DFT results

Calculations on a Cuᵢ center in palladium tetrafluoride in Fdd2 (atomic chemical potentials pinned by the products of host decomposition) with r2SCAN with HSE06 band edges (remark: further charges may be stable) yield a formation energy with Fermi level at valence band top (charge +1) of 0.27 eV. With r2SCAN with HSE06 band edges, we obtain for a Luᵢ center in LuO₂Rb in R-3m (under the most favorable growth conditions for the defect) (remark: further charges may be stable) a formation energy with Fermi level at valence band top (charge +3) of -2.26 eV and a formation energy with Fermi level at valence band top (charge +2) of 1.51 eV.